| formula | case | functional | remark | computed mean energy of the majority-spin N p level in the gap relative to the VBM [eV] | computed onset of the majority-spin N p-derived gap state above the VBM [eV] | computed upper edge of the majority-spin N p in-gap level relative to the VBM [eV] | occupied fraction of the majority-spin N p-derived defect level in the energy gap [%] | percentage of the majority-spin N p in-gap level residing on the N atom [%] |
|---|---|---|---|---|---|---|---|---|
| N-substituted diamond (Fd-3m, N/(N+C) = 3.12%, N content 5.5×10²¹ cm⁻³) | periodic array of neutral dopants, at the undoped r2SCAN lattice, site symmetry 3m, no spin-orbit coupling | HSE06 on r2SCAN geometries | not checked against measurements; the valence band edge is ill-defined | 2.39 | 2.22 | 2.60 | 100 | 27 |